Calculated properties

HSE06@PBE gives a neutral Se vacancy (site 4 of 4) in WMo3Se8 (Pmm2) (24-atom cell) a calculated widest gap near the Fermi level of 1.039 eV and a calculated gap between filled and empty levels of 1.039 eV.
HSE06@PBE predicts that a neutral Zr vacancy (next to 5 S and 1 Se) in Zr2Sn2S7Se (Cm) (24-atom cell) has a calculated widest gap near the Fermi level of 1.454 eV and a calculated gap between filled and empty levels of 1.454 eV.